First-principles data

Within GW (G₀W₀@r2SCAN), orthorhombic potassium lithium germanide (K3LiGe4) (#62) (start: r²SCAN) is found to have a computed band gap of 2.1 eV.
Within r2SCAN+rVV10, orthorhombic titanium ruthenium phosphide (TiRu2P3) (#19) is found to have a density of 6.83 g/cm³, an energy above competing phases of 106 meV/atom, a cohesive energy of 5.63 eV/atom and a states at Fermi level of 0.75 per eV per atom.
rhombohedral Ce-Co-Al compound Ce2Co3Al (#166) was studied in r2SCAN (remark: the magnetic order is undecided), where its largest atomic moment equals 0.53 μB, its magnetisation equals 0.00 T, its size of the spin polarisation at Fermi level equals 0.00 % and its lead of parallel spins over the best other order equals -4 meV per magnetic atom.
Within r2SCAN+U, monoclinic silver vanadium fluoride (AgVF5) (#15) is found to have a density of 4.11 g/cm³ and an energy above competing phases of -2 meV/atom.
Within r2SCAN+U, monoclinic copper nickel fluoride (Cu2NiF8) (#5) is found to have a formation energy of -1.8 eV/atom.
Within r2SCAN, orthorhombic chromium titanium oxide (CrTiO4) (#65) is found to have a volume of 10 Å³/atom.
Within r2SCAN+rVV10, trigonal mercury telluride (#164) is found to have a formation energy of -0.1 eV/atom. In experiments on HgTe (F-43m), the formation enthalpy is -7.6 kcal/mol, or -0.165 eV/atom (298 K).
Within r2SCAN+rVV10, GaP3N6 (C2/c) is found to have a computed least direct gap of 3.85 eV.